Task: estimate the MS-B86bl result for Al3GeN [Pm-3m] (at 12 GPa).
Answer: electronic DOS in a window of about ±0.2 eV centered on the Fermi energy 0.265 states/eV per atom

Q: What does r²SCAN-L give for Ru2Al3 [I4/mmm] (-0.75% uniaxial strain along [100]) (remark: doubtful: the average over energy may be far from the value at the Fermi level itself, and can even change the other way)?
A: The electronic DOS in a window of about ±0.2 eV centered on the Fermi energy is 0.255 states/eV per atom.

Q: What does r²SCAN give for orthorhombic Ti3Sn?
A: The electronic DOS in a window of about ±0.2 eV centered on the Fermi energy is 0.889 states/eV per atom.

Task: estimate the HSE06 result for Fe3Co2 [C2/c].
Answer: electronic DOS in a window of about ±0.2 eV centered on the Fermi energy 0.803 states/eV per atom

Task: estimate the v2-sregTM result for MnAu2Ag6 [P-1].
Answer: electronic DOS in a window of about ±0.2 eV centered on the Fermi energy 0.337 states/eV per atom, spin polarization ratio near the Fermi energy -17.82 % and largest local spin magnetic moment μ_spin 4.033 Bohr magnetons

Q: What does r²SCAN give for La2NiAl4Si2 [I4/mmm]?
A: The electronic DOS in a window of about ±0.2 eV centered on the Fermi energy is 0.586 states/eV per atom.

Task: estimate the r²SCAN-L result for CdCu4In [F-43m].
Answer: electronic DOS in a window of about ±0.2 eV centered on the Fermi energy 0.402 states/eV per atom

Task: estimate the HSE06 result for NbIr2 [C2/m].
Answer: electronic DOS in a window of about ±0.2 eV centered on the Fermi energy 0.659 states/eV per atom

Task: estimate the r²SCAN result for Au2Ag6Bi [Immm] (at 3 GPa) (remark: doubtful: the k-mesh, or the interpolation on it, may be too coarse).
Answer: electronic DOS in a window of about ±0.2 eV centered on the Fermi energy 0.237 states/eV per atom

Task: estimate the r²SCAN result for Pb3Hg2Te5 [R-3m].
Answer: electronic DOS in a window of about ±0.2 eV centered on the Fermi energy 0.198 states/eV per atom

Task: estimate the LDA result for MnPd2Li [Fm-3m] (on the lattice of MnPd2Ga).
Answer: electronic DOS in a window of about ±0.2 eV centered on the Fermi energy 0.324 states/eV per atom, Fermi-surface average of vF 5.591 10⁵ m/s, spin polarization ratio near the Fermi energy -6.61 % and largest local spin magnetic moment μ_spin 3.688 Bohr magnetons

Q: What does GGA-PBEsol give for Y4Co4Ga [C2/m]?
A: The electronic DOS in a window of about ±0.2 eV centered on the Fermi energy is 0.985 states/eV per atom, the VRH shear modulus G is 30.26 GPa, the Young's modulus (Voigt–Reuss–Hill average) is 81.91 GPa, the Hill-averaged Poisson ratio is 0.353, the longitudinal sound velocity vl (polycrystalline) is 4.474 km/s and the polycrystalline transverse sound velocity is 2.130 km/s.

Task: estimate the SCAN result for CoNiAl6 [P-6m2].
Answer: electronic DOS in a window of about ±0.2 eV centered on the Fermi energy 0.318 states/eV per atom

Q: What does r²SCAN give for LaNi2Ge [Cmcm] (+0.8% biaxial strain in the (001) plane)?
A: The electronic DOS in a window of about ±0.2 eV centered on the Fermi energy is 0.709 states/eV per atom, the elastic strain energy is 1.007 meV/atom and the mean in-plane normal stress in the tension-positive convention is 1.166 GPa.

Q: What does WC give for HfSn2 [Cmcm] (+4.5% shear strain between [001] and [010])?
A: The electronic DOS in a window of about ±0.2 eV centered on the Fermi energy is 0.387 states/eV per atom.

Task: estimate the MS0 result for CdRhH6 [R-3].
Answer: electronic DOS in a window of about ±0.2 eV centered on the Fermi energy 0.120 states/eV per atom

Task: estimate the r²SCAN-L result for Li8Ag [I4/mmm].
Answer: electronic DOS in a window of about ±0.2 eV centered on the Fermi energy 0.451 states/eV per atom

Q: What does r²SCAN give for LuPt2Al2 [P4/nmm] (-2% uniaxial strain along [110])?
A: The electronic DOS in a window of about ±0.2 eV centered on the Fermi energy is 0.429 states/eV per atom, the elastic strain energy is 3.804 meV/atom and the axial stress under uniaxial loading (tensile positive) is -3.476 GPa.

Q: What does LAK give for CoNiSi2 [P21]?
A: The electronic DOS in a window of about ±0.2 eV centered on the Fermi energy is 0.390 states/eV per atom.

Q: What does WC give for Rh4CuAl5 [P4/mmm] (-2.4% biaxial strain in the (001) plane) (remark: doubtful)?
A: The electronic DOS in a window of about ±0.2 eV centered on the Fermi energy is 0.254 states/eV per atom.

Task: estimate the TM result for PtPd3Ni4 [I4/mmm] (+3% biaxial strain in the (001) plane, other dimensions held).
Answer: electronic DOS in a window of about ±0.2 eV centered on the Fermi energy 1.374 states/eV per atom, spin polarization ratio near the Fermi energy -75.07 % and largest local spin magnetic moment μ_spin 0.842 Bohr magnetons

Task: estimate the GGA-PBEsol result for MgCdSe2 [P4/mmm].
Answer: electronic DOS in a window of about ±0.2 eV centered on the Fermi energy 0.150 states/eV per atom, VRH shear modulus G 36.48 GPa, Young's modulus (Voigt–Reuss–Hill average) 93.10 GPa, C11 116.7 GPa, C12 49.14 GPa and C13 41.54 GPa

Task: estimate the r²SCAN result for A15 V3Ir [Pm-3n] (+3% shear strain between [110] and [001]) (remark: doubtful).
Answer: electronic DOS in a window of about ±0.2 eV centered on the Fermi energy 0.606 states/eV per atom

Q: What does PBEsol+SOC give for TiTe5 [Cmmm] (remark: doubtful)?
A: The electronic DOS in a window of about ±0.2 eV centered on the Fermi energy is 0.715 states/eV per atom.